Calculated properties

When the layered Ruddlesden-Popper perovskite Ba$_{4}$Hf$_{3}$O$_{10}$ (I4/mmm film, (001) orientation, biaxial strain of 0%, a ≤ b along the ideal Ruddlesden-Popper axes) is calculated with PBEsol on r2SCAN+rVV10 geometries (remark: not checked against measurements), the average Born effective charge of Ba along the a axis is 2.67 e, the mean Ba BEC along b is 2.67 e, the mean barium Born dynamical charge along c is 2.87 e, the average Born effective charge of Hf along the a axis is 5.79 e, the mean Hf BEC along b is 5.79 e and the mean hafnium Born dynamical charge along c is 5.52 e.

When the 8-formula-unit perovskite BaTiO$_{3}$ cell containing 1 Y in place of Ti and 1 H on interstitial sites (lowest-energy configuration found, zero stress, space group P1, pseudocubic axes with a ≤ b ≤ c) is calculated with PBEsol on r2SCAN+rVV10 geometries (remark: not checked against measurements), the average Born effective charge of Ba along the a axis is 2.78 e, the mean Ba BEC along b is 2.80 e, the mean barium Born dynamical charge along c is 2.78 e, the average Born effective charge of Ti along the a axis is 5.86 e, the mean Ti BEC along b is 5.54 e and the mean titanium Born dynamical charge along c is 5.20 e.

We ran PBEsol on r2SCAN+rVV10 geometries on a perovskite BaTiO$_{3}$/BaZrO$_{3}$ (110) superlattice (3 and 1 cation planes in turn, stress-free, space group Pmm2, pseudocubic axes a ≤ b) (remark: not checked against measurements) and found that its average Born effective charge of Ba along the a axis is 2.74 e, its mean Ba BEC along b is 2.74 e, its mean barium Born dynamical charge along c is 2.86 e, its average Born effective charge of Ti along the a axis is 6.59 e, its mean Ti BEC along b is 6.59 e and its mean titanium Born dynamical charge along c is 5.09 e.